Simulation summary

With r2SCAN+rVV10, we obtain for the ligand transfer F* + HCl → Cl* + HF, which hands Cl to a top Al atom (originally bonded to 2 O and 2 F) on amorphous Al2O3 with 7.2 F per nm² (1.11 nm² cell) (remark: one patch of a glass that a learned potential made; the surface is metastable, as it has a lower form) a d(Cl–Al) of the new bond in the product of 2.08 angstrom.